DFT results

Crystal & Space group & Method & Remark & Magnetic moment [Bohr magnetons per atom] \\
\hline
trigonal PbNb₂CF₂ & No. 164 & r2SCAN+rVV10 & - & 0.0 \\
hexagonal BaAgSb & No. 194 & r2SCAN+rVV10 & - & 0.0 \\
rhombohedral CsAu₂Tl & No. 166 & r2SCAN+rVV10 & - & 0.0 \\
hexagonal Zr₂CSb & No. 194 & r²SCAN & - & 0.0 \\
trigonal ZrBe₂H₂ & No. 164 & r²SCAN & - & 0.0 \\
LaRuGeO & P4/nmm & r²SCAN & - & 0.0 \\
tetragonal ScRh₂B₂C & No. 139 & r²SCAN & - & 0.0 \\
cubic ScHO & No. 216 & r2SCAN+rVV10 & - & 0.0 \\
hexagonal NbNiP₂ & No. 194 & r²SCAN & - & 0.0 \\
monoclinic LaAsO & No. 11 & r2SCAN+rVV10 & - & 0.0 \\
SrLuCu2Sb2 & P-3m1 & r²SCAN & - & 0.0 \\
orthorhombic Ca₂C & No. 62 & r²SCAN & - & 0.0 \\
orthorhombic Li₄BeN₂ & No. 71 & optB86b-vdW & - & 0.0 \\
orthorhombic AcSiH & No. 63 & r²SCAN & - & 0.0 \\
tetragonal Pt₂ZnGe₃ & No. 115 & r²SCAN & - & 0.0 \\
orthorhombic Cs₃Pt₂Ge₂Cl & No. 59 & r2SCAN+rVV10 & - & 0.0 \\
CaY2PtAs3 & P63/mmc & r²SCAN & - & 0.0 \\
hexagonal Ca₃N & No. 193 & r²SCAN & - & 0.0 \\
rhombohedral PtCu₄Al₂ & No. 166 & r²SCAN & - & 0.0 \\
rhombohedral NaYTe₂ & No. 166 & HSE06 & - & 0.0 \\
cubic PdB & No. 198 & r²SCAN & - & 0.0 \\
hexagonal SnTaS₂ & No. 187 & r²SCAN & - & 0.0 \\
LiCaBS3 & P-62c & r2SCAN+rVV10 & - & 0.0 \\
Ag2BaSiSe4 & I222 & r²SCAN & - & 0.0 \\
rhombohedral ordered InSe₀.₅S₀.₅ & No. 160 & r2SCAN+rVV10 & - & 0.0 \\
LiMnSb & R-3m & r²SCAN & - & 0.0 \\
MgIrB & P6222 & r²SCAN & - & 0.0 \\
SCl4 & P2/c & r2SCAN+rVV10 & - & 0.0 \\
ThIn2 & P6/mmm & PBE & - & 0.0 \\
Pb2TmSbO6 & R-3 & r²SCAN & 4f moments left out & 0.0 \\
orthorhombic BaHfSeS₂ & No. 62 & r²SCAN & - & 0.0 \\
cubic Hf₃InC & No. 221 & r²SCAN & - & 0.0 \\